1. YHf2Nb in No. 25: PET-OMAD-S (machine-learned potential) Voigt–Reuss–Hill shear modulus 13.18 GPa, polycrystalline Young's modulus (Hill) 37.62 GPa, νH 0.427, longitudinal sound velocity vl (polycrystalline) 3.207 km/s, transverse elastic wave velocity in the polycrystal 1.146 km/s, Debye temperature derived from elastic moduli 137.8 K